Simulation summary

According to r2SCAN meta-GGA, a Zn atom (bonded to 4 O at 1.92 to 2.09 Å) in amorphous InGaZnO4 (cooled at 3 K/ps) (defect-free, quenched sample 4) (remark: such values missed their lab check; a learned potential made the glass) has a zinc-67 quadrupolar coupling C_Q of -25.1 MHz and an asymmetry parameter η of the electric field gradient tensor of 0.58.
At the r2SCAN meta-GGA level, a Zn atom (bonded to 4 O; 3.68 Å from the defect) at interstitial H (charge -1; as a hydroxyl; nearest metals In at 2.4 Å, Zn at 2.5 Å, Zn at 2.6 Å, Zn at 2.8 Å and Zn at 2.9 Å) in amorphous In-Zn oxide (In:Zn = 1:3) (remark: such values missed their lab check; a learned potential made the glass; it may ionize in a larger cell; metals trap two of the electrons, and in HSE06 such forms are almost never as stable as charge +1; includes a lasting rearrangement of the glass) shows a zinc-67 quadrupolar coupling C_Q of 15.4 MHz and an asymmetry parameter η of the electric field gradient tensor of 0.71.
At the r2SCAN meta-GGA level, a Zn atom (neighbours O at 1.86, 1.90 and 1.96 Å; nearest metal Zn at 2.72 Å; 2.11 Å from the defect) at an O vacancy (charge +2; the missing O was bonded to 2 In and 2 Zn; nearest metals Zn at 2.1 Å, In at 2.1 Å, In at 2.5 Å, Zn at 2.7 Å and Zn at 3.3 Å) in amorphous indium gallium zinc oxide with an atomic ratio of In:Ga:Zn = 1:1:2 (remark: such values missed their lab check; a learned potential made the glass) shows a zinc-67 quadrupolar coupling C_Q of 45.9 MHz and an asymmetry parameter η of the electric field gradient tensor of 0.63.
According to LAK on r2SCAN geometries, a Zn atom (bonded to 3 O at 1.87 to 2.03 Å) in amorphous indium gallium zinc oxide with an atomic ratio of In:Ga:Zn = 2:1:1 (defect-free, quenched sample 2) (remark: such values missed their lab check; a learned potential made the glass) has a zinc-67 quadrupolar coupling C_Q of 48.2 MHz.